First-principles data

[rev-vdW-DF2] Ru(chd)(CO)3 adsorbed on Al-terminated RuAl(100) precovered with 14.9 Al per nm², 1.61 nm² cell, chd: 1,3-cyclohexadiene (remark: the surface itself rearranges; the layer is metastable): shortest bond from adsorbate Ru to surface Al = 2.57 Å, shortest bond from adsorbate C to surface Al = 1.98 Å, shortest bond from adsorbate O to surface Al = 1.86 Å, longest Ru-C bond length within the adsorbate = 2.27 Å, longest C-C bond length within the adsorbate = 1.54 Å, longest C-O bond length within the adsorbate = 1.56 Å